DFT results

Formula  Symmetry  Case  Theory  ¹⁷O hyperfine coupling (A_xx + A_yy + A_zz)/3 [MHz]  ¹⁷O dipolar hyperfine coupling T (A∥ = a_iso + 2T) [MHz]  ¹⁷O quadrupolar coupling constant C_Q [MHz]  Voronoi spin population of the atom [electrons]
monoclinic HfO₂  P2₁/c, No. 14  Cuᵢ-Si_Hf pair, charge 0, spin 1/2, about C1 symmetry, nucleus: O with 1 Si at 1.64 Å and 2 Hf at 2.08 to 2.19 Å, 3.1 Å from the atom with the most spin  PBEsol on HSE06 geometries  -35.7  -5.33  -2.58  0.034